When phosphorus incorporated on the sulfur sublattice in monoclinic RbBS3 in P21/c (4e Wyckoff site, (x, y, z) = (0.43, 0.68, 0.67)) is calculated with r2SCAN with HSE06 band edges, the emission bandwidth at 300 K for electron capture by a center of charge 0 is 0.62 eV.

When erbium incorporated on the copper sublattice in tetragonal CuMg2AlSe4 in I-42m is calculated with r2SCAN with HSE06 band edges, the FWHM at 300 K of the luminescence from hole capture by a centre of charge +1 is 0.28 eV.